Simulation summary

Hf0.5Zr0.5O2:Y,F (antipolar Pbca, Y = 6.25% of cations, F = 3.12% of anions), no applied stress, one SQS realization with cell contents Hf15Zr15Y2O62F2 by r2SCAN+rVV10 -> effective coordination number (ECN) of Y 7.0, mean bond length of yttrium atoms 2.251 Å, effective coordination number (ECN) of Hf 6.9, mean bond length of hafnium atoms 2.135 Å, effective coordination number (ECN) of Zr 6.8, mean bond length of zirconium atoms 2.150 Å
gas-phase dissociative electron attachment e⁻ + SnH2(NCMe) → SnH(NCMe)⁻ (as loosely held pieces) + H, NCMe: acetonitrile by B2GP-PLYP-D3(BJ)//ωB97X-D3(BJ) (remark: not checked against measurements) -> thermodynamic threshold (T = 0 K) 1.60 eV